First-principles data

* ZnSiN2 [R3m], -0.75% equibiaxial strain in (0001): PBE+D3(BJ) perpendicular strain ε⊥ along the (0001) normal 0.374 %
* MgGeN2 [P3m1], -1.5% equibiaxial strain in (0001): DFT-PBEsol perpendicular strain ε⊥ along the (0001) normal 0.714 %
* layered LiRhO2 [R-3m], -3% biaxial strain in the (0001) plane: DFT-PBEsol perpendicular strain ε⊥ along the (0001) normal 2.950 %
* Zn2STe [P3m1], +3% equibiaxial strain in (0001): DFT-PBEsol perpendicular strain ε⊥ along the (0001) normal -1.700 %
* AlN, -1% equibiaxial strain in (0001): DFT-PBEsol perpendicular strain ε⊥ along the (0001) normal 0.606 %
* LuAuGe [P63mc], +3% biaxial strain in the (0001) plane: DFT-PBEsol perpendicular strain ε⊥ along the (0001) normal -2.110 %
* Ti2AlC MAX phase, -1.5% equibiaxial strain in (0001): DFT-PBEsol perpendicular strain ε⊥ along the (0001) normal 0.705 %